DFT results

* ScGaN2 (space group R-3m), on the lattice of ScInN2: PBE lowest zone-center optical phonon frequency (negative if imaginary) -91.60 cm^-1, average high-frequency dielectric constant 10.46, n∞ (orientational average) 3.235
* HfTaGe2 (space group P4/mmm): MACE-MPA-0 (machine-learned potential) Voigt–Reuss–Hill shear modulus 49.93 GPa, aggregate Young's modulus Y (VRH) 133.0 GPa, elastic modulus C11 198.2 GPa, elastic modulus C12 150.0 GPa, elastic modulus C13 46.43 GPa, elastic modulus C33 302.9 GPa
* ordered Sn0.5Si0.5O2 (space group #65), uniaxially strained by -1.6% along [100]: PBEsol unit cell dimension a 6.175 angstrom, b-axis lattice constant 6.432 angstrom, c 2.980 angstrom, D_calc 5.914 g/cm³, mean NN distance 1.829 angstrom, shortest Si nearest-neighbour distance 1.735 angstrom
* Pt2CoNiSi4 (space group Pm), on the lattice of Pt2PdNiSi4: PBE mean NN distance 2.387 angstrom, Co-site bond length averaged over the 10 nearest neighbours 2.620 angstrom
* Ti4W3IrSi8 (space group Pm), at 8 GPa: LDA atomic volume 13.4 Å³ per atom
* 2H-CdI2 (space group P-3m1): LDA bulk modulus K 22 GPa; vs expt.: bulk modulus = 18.04 GPa (CdI2 type, 298 K, isothermal, Hill average of single-crystal elastic constants, Brillouin scattering)
* La2AuCuSe4 (space group #28), (001) biaxial strain, ε = -1.2%: PBEsol maximum first-shell bond length around selenium 2.979 angstrom, lattice strain perpendicular to the (001) planes 1.391 %
* insoluble anhydrite (CaSO4): optB88-vdW hole conductivity effective mass (directional harmonic mean) 3.106 m₀